Compound & Symmetry & Theory & N(E_F) [per eV per atom] \\
\hline
Mg₄GaBi₂ & P1 & DFT (r2SCAN) & 0.16 \\
Ag₄Zn₅Ga₂ & P2/m & DFT (r2SCAN) & 0.22 \\
La₃Ir₄Al₇ & C2/m & DFT (r2SCAN) & 0.49 \\
Sr₄CaMg₂ & R-3m & DFT (r2SCAN) & 1.13 \\
Mg₈AuGa₂ & Immm & DFT (r2SCAN) & 0.29 \\
Fe2NiPt3 & Cmmm & DFT (r2SCAN) & 0.73 \\
CaY₃Co & C2/m & DFT (r2SCAN) & 0.65 \\
Y3Fe8Co & R-3m & DFT (r2SCAN) & 0.46 \\
CaIr₂GaSi & P4/nmm & DFT (r2SCAN) & 0.29 \\
Ti₃Rh & Immm & DFT (r2SCAN) & 0.85 \\
BaAgAu₄ & F-43m & DFT (r2SCAN) & 0.47 \\
TaRh₂Te₆ & C2/m & r²SCAN+rVV10 & 0.41 \\